{"formula": "amorphous SiO₂ surface at a coverage of 4.1 Si-CH₃ groups per nm²", "case": "Zr atom (bonded to 4 Cl, and to 2 O of the surface) of intact adsorbed ZrCl4, θ = 0.69 nm⁻²", "xc": "HSE06 ΔSCF on r2SCAN+rVV10 geometries", "remark": "its lab check passed, but had no case like this; one small patch, and a learned potential made the glass; its calibration, in a metal, may not carry over; at best metastable, as a reacted form is lower; less sure for a transition metal in a compound", "core-level Zr 3d5/2 binding energy (from the vacuum level of the adsorbate-free surface, calibrated to one measured line) [eV]": 187.41}
{"formula": "the reaction RuO(OH)* + H* → RuO* + H2O* on Ru(10-11)", "xc": "optB88-vdW//rev-vdW-DF2", "remark": "the same calculation in rev-vdW-DF2 missed its lab check; the saddle is only one stage's, and another may be higher; DFT didn't follow the whole path", "activation barrier from the separately adsorbed reactants [eV]": 1.23}
{"formula": "the gas-phase reaction [GeMe2]2 → 2 GeMe2", "xc": "a collision-limit estimate on ωB97M(2)//PBE0-D3(BJ)", "remark": "not checked against measurements; a structure keeps a stray imaginary mode", "log10 of an upper bound on the high-pressure rate constant in s⁻¹ (200 °C)": 1.9, "log10 of an upper bound on the high-pressure rate constant in s⁻¹ (300 °C)": 4.8, "log10 of an upper bound on the high-pressure rate constant in s⁻¹ (400 °C)": 6.8}
{"formula": "t-HfO₂:Sr (P42/nmc) with 9.38% Sr on the cation sublattice and 4.69% charge-compensating V_O on the O sublattice", "case": "zero pressure, one Hf₂₉Sr₃O₆₁ SQS", "xc": "r2SCAN+rVV10", "remark": "this method missed its lab check; the polar phase is strongly distorted; the tetragonal cell is distorted, and is tetragonal only on average", "energy relative to the polar Pca21 phase [meV per formula unit]": -72.8}
{"formula": "thermal ALD cycle IrH(PF₃)₄ → purge → Al(CH₃)₂Cl → purge → H₂ → purge for IrAl on the Al/Ir-terminated (110) surface of IrAl", "case": "doses: 10 Pa for 2 s then 100 Pa for 10 s then 100 Pa for 10 s, with 5 s purges", "xc": "a mean-field microkinetic model on r2SCAN+rVV10//rev-vdW-DF2 (worse than guessing on published processes)", "remark": "this model missed its lab check; growth from the precursor alone may be false; no growth of IrAl, with solid AlF3 favoured; that may be false, as this functional puts deposition too far uphill", "net Al growth per cycle (100 °C) [atoms/nm²]": 0.00, "net Ir growth per cycle (100 °C) [atoms/nm²]": 0.00}
{"formula": "amorphous In-Zn oxide (In:Zn = 2:1)", "case": "O atom (bonded to 2 In and 2 Zn; 2.86 Å from the defect) at an O vacancy holding one H (charge +1; as H on metal; the missing O was bonded to 2 In and 2 Zn; nearest metals In at 2.1 Å, Zn at 2.2 Å, Zn at 2.6 Å, In at 2.6 Å and Zn at 3.3 Å)", "xc": "LAK on r2SCAN geometries", "remark": "such values missed their lab check; a learned potential made the glass", "quadrupole coupling C_Q of ¹⁷O [MHz]": -1.18}
{"formula": "C₅H₈NO₄⁻(aq)", "case": "singlet, protonated at amine N; ligand, in any protonation state: L-glutamate", "xc": "B3LYP-D4/C-PCM with no outer waters", "N-H bond length of the most positive H [Å]": 1.025, "zero-point energy [kJ/mol]": 366.1}
{"formula": "(001)-oriented TiO₂/SnO₂ superlattice in the rutile structure", "case": "3 and 1 cation planes in turn, stress-free, space group Imma, the ideal rutile cell's axes a ≤ b", "xc": "r2SCAN+rVV10", "remark": "this method missed its lab check; undoped rutile TiO2 comes out much too soft", "soft-mode frequency along a [cm-1]": 82, "soft-mode frequency along b [cm-1]": 82, "soft-mode frequency along c [cm-1]": 79, "soft-mode share of the ionic permittivity along a": 0.68, "soft-mode share of the ionic permittivity along b": 0.68, "soft-mode share of the ionic permittivity along c": 0.77}
{"formula": "InGaZnO4", "sg": "P2/m", "case": "Al on Ga's site next to N on O's site, Ga and Zn ordered in rows, charge +2, spin 1/2, on the O site with 2 Ga and 2 Zn at a mean 1.99 Å, about Cs symmetry, nucleus: Ga with 5 O at 1.87 to 2.17 Å, 4.23 Å from the atom with the most spin, mean of 2 alike", "xc": "DD-PBE0 on HSE06 geometries", "quadrupole coupling eQVzz/h of ⁶⁹Ga [MHz]": -10.2, "net spin on the atom (in its Voronoi cell) [electrons]": 0.000}
{"formula": "InAs", "sg": "F4̄3m", "case": "90° Lomer dislocation, Burgers vector 1/2⟨110⟩, line along ⟨110⟩, glide plane (001), core structure: 5/7 ring, dipole array with cores 21 Å apart", "xc": "r²SCAN", "remark": "not checked against measurements; the cell has little or no gap, so it may not be converged; the crystal between the cell's cores is strongly sheared", "line energy (core and elastic parts, mean of the As and In cores) [eV/Å]": 0.839}
{"formula": "isolated system of one neutral niobium atom and one neutral lanthanum atom", "case": "lowest electronic state found, classical scattering, repulsive part of the potential, vs. center-of-mass energy", "xc": "scalar-relativistic CCSD(T)", "remark": "not checked against measurements; less sure, as one determinant describes the pair poorly", "momentum-transfer cross section (at 100 eV) [Å²]": 5.42, "momentum-transfer cross section (at 300 eV) [Å²]": 3.52, "momentum-transfer cross section (at 1000 eV) [Å²]": 1.94, "momentum-transfer cross section (at 3000 eV) [Å²]": 1.05}
{"formula": "the gas-phase ligand exchange Rh(acac)(cod) + SiH2Cl2 → Rh(cod)Cl + SiH2ClOC(CH3)(CHC(CH3)(O))", "case": "acac: acetylacetonate, cod: 1,5-cyclooctadiene", "xc": "r2SCAN-D4//ωB97X-D3(BJ)", "remark": "not checked against measurements", "reaction enthalpy at 298 K [kJ/mol]": 70.6}
{"formula": "gas-phase reaction WOCl4 → WCl4 + O", "xc": "RPBE//PBE0-D3(BJ)", "remark": "not checked against measurements", "reaction enthalpy at 298 K [kJ/mol]": 607.0}
{"formula": "electron-impact ion-pair formation from gas-phase GaH₂F giving GaHF⁺ and H⁻", "xc": "PBE0-D3(BJ)//ωB97X-D3(BJ)", "remark": "not checked against measurements", "thermochemical threshold energy at 0 K [eV]": 10.58}
{"formula": "amorphous Al2O3 with 7.2 OH per nm²", "case": "PH3 adsorbed, 1.11 nm² cell", "xc": "transition-state theory on HSE06-D3(BJ)//r2SCAN+rVV10", "remark": "not checked against measurements; includes a surface proton's move; one patch of a glass that a learned potential made; the slab has a lower form", "Arrhenius activation energy of molecular desorption (250 °C) [eV]": 0.46, "log10 of the rate constant of molecular desorption in s⁻¹ (150 °C)": 9.2, "log10 of the rate constant of molecular desorption in s⁻¹ (250 °C)": 10.3, "log10 of the rate constant of molecular desorption in s⁻¹ (350 °C)": 11.0, "log10 of the rate constant of molecular desorption in s⁻¹ (450 °C)": 11.5}
{"formula": "O vacancy in amorphous In–Ga–Zn–O with a cation ratio In:Ga:Zn of 4:2:3", "case": "168-atom supercell, sample 2", "xc": "HSE06 (relaxed in HSE06) + transition-state theory with r2SCAN prefactors", "remark": "a learned potential made the glass; not checked against measurements", "log10 of the defect's diffusivity in cm²/s (charge +2, at 100 °C)": -16.9, "log10 of the defect's diffusivity in cm²/s (charge +2, at 200 °C)": -13.6, "log10 of the defect's diffusivity in cm²/s (charge +2, at 300 °C)": -11.4, "log10 of the defect's diffusivity in cm²/s (charge +2, at 400 °C)": -9.8}
{"formula": "gas-phase dissociative electron attachment e⁻ + Hf(EtCp)(NMe2)3 → Hf(NMe2)3 + EtCp⁻", "xc": "PBE0-D3(BJ)//ωB97X-D3(BJ)", "remark": "not checked against measurements", "thermochemical threshold energy at 0 K [eV]": 2.57}
{"formula": "HfF₄ (100) surface", "case": "reaction Hf(acnac)* + F* + Hacnac(g) → Hf(acnac)2* + HF(g) (acnac = 4-iminopent-2-en-2-olate) at a top Hf atom (originally bonded to 6 F), 1.52 nm² surface cell", "xc": "rev-vdW-DF2//r2SCAN+rVV10", "remark": "not checked against measurements; a state may be metastable", "reaction energy of the ligand's uptake [eV]": 0.63}
{"formula": "gas-phase dissociation Te(vinyl)Cl⁺ → Te(vinyl) + Cl⁺", "xc": "ωB97M-V//ωB97X-D3(BJ)", "remark": "not checked against measurements", "dissociation energy at 0 K [eV]": 7.36}
{"formula": "Hf₀.₅Zr₀.₅O₂ (polar orthorhombic, Pca2_1) co-doped with Al on 12.5% and Si on 6.25% of cation sites, with charge-compensating vacancies on 3.12% of the O sublattice", "case": "zero pressure, one Hf₁₃Zr₁₃Al₄Si₂O₆₂ SQS", "xc": "r2SCAN+rVV10", "remark": "the polar phase is strongly distorted", "effective coordination number of Al": 5.3, "mean bond length of Al [Å]": 1.925, "effective coordination number of Hf": 6.0, "mean bond length of Hf [Å]": 2.097, "effective coordination number of Zr": 6.3, "mean bond length of Zr [Å]": 2.125}
{"formula": "a-HfO₂ with an OH site density of 6.7 sites/nm²", "case": "inhibitor layer of 1-hexyne (bound by BuCCH + OH* → C6H9* + H2O), 1.19 nm² supercell", "xc": "rev-vdW-DF2//r2SCAN+rVV10", "remark": "r2SCAN+rVV10 missed its lab check on layers' densities and losses; one patch of a glass that a learned potential made; the full layer is unfavourable at 200 °C and 100 Pa", "reaction energy per added molecule (from 4.2 to 5 per nm²) [eV]": 0.79, "reaction energy per added molecule (from 5 to 5.9 per nm²) [eV]": 1.13}
{"formula": "reactant complex for gas-phase oxidative addition of CH₃CH₂I to Ru(C₆H₆) to give Ru(C₂H₅)(C₆H₆)I", "case": "2S+1 = 3", "xc": "ωB97M-V//ωB97X-D3(BJ) (ωB97X-V for some structures)", "remark": "not checked against measurements", "enthalpy at 298 K relative to the separated reactants [kJ/mol]": -86.8}
{"formula": "gas-phase dissociative ionization e⁻ + HfF(NMe2) → Hf(NMe2)⁺ + F + 2 e⁻", "xc": "CCSD(T)//ωB97X-D3(BJ)", "remark": "not checked against measurements; spin-contaminated", "thermochemical threshold energy at 0 K [eV]": 12.84}
{"formula": "the gas-phase oxidative addition IrH(CO)3 + H2O → IrH2(OH)(CO)3", "xc": "ωB97X-D3(BJ)", "Hirshfeld charge on the Ir in the product [e]": 0.10}